First-principles data

r2SCAN meta-GGA gives LuMoGe in P-62m a mass density of 10.08 g/cc, an E_hull (compound itself excluded from the hull) of 200 meV/atom, an E_coh of 5.01 eV atom⁻¹ and a DOS at E_F of 0.40 per eV per atom.
r2SCAN+U gives V4O5 in P41 a mass density of 4.99 g/cc and an E_hull (compound itself excluded from the hull) of 31 meV/atom.
r2SCAN meta-GGA predicts that CrBrCl₂ in Cmcm has a mass density of 3.10 g/cc, an E_hull (compound itself excluded from the hull) of 30 meV/atom and an E_coh of 3.21 eV atom⁻¹.
r2SCAN+U predicts that LaCo₂AlO₅ in P6₃/mmc has a mass density of 5.16 g/cc and an E_hull (compound itself excluded from the hull) of 206 meV/atom.
r2SCAN+U gives Co₃AuO₆ in P2₁/c (nonmagnetic calculation) a mass density of 8.25 g/cc.
r2SCAN meta-GGA gives Ni₃ScF₁₅ in P6₃ a mass density of 3.40 g/cc, an E_hull (compound itself excluded from the hull) of 49 meV/atom and an E_coh of 3.70 eV atom⁻¹.
r2SCAN+U predicts that Ni₂Ga₂O₅ in Pmma has a mass density of 6.22 g/cc and an E_hull (compound itself excluded from the hull) of 30 meV/atom.
r2SCAN+rVV10 predicts that Bi₃SbTe₆ in R3m has a mass density of 7.29 g/cc, an E_hull (compound itself excluded from the hull) of 0 meV/atom and an E_coh of 2.78 eV atom⁻¹.
r2SCAN+rVV10 gives Mg₂VSe₄F in P2₁ a mass density of 4.32 g/cc, an E_hull (compound itself excluded from the hull) of 82 meV/atom, an E_coh of 4.06 eV atom⁻¹ and a DOS at E_F of 0.10 per eV per atom.
r2SCAN+U gives Mg₄NiO₅ in I4/m a mass density of 4.23 g/cc and an E_hull (compound itself excluded from the hull) of 3 meV/atom.
r2SCAN meta-GGA gives LuOsPd in P1 a mass density of 14.83 g/cc, an E_hull (compound itself excluded from the hull) of 81 meV/atom, an E_coh of 6.12 eV atom⁻¹ and a DOS at E_F of 0.67 per eV per atom.
r2SCAN meta-GGA predicts that ScW in Fd-3m has a mass density of 10.45 g/cc, an E_hull (compound itself excluded from the hull) of 258 meV/atom, an E_coh of 5.74 eV atom⁻¹ and a DOS at E_F of 1.60 per eV per atom.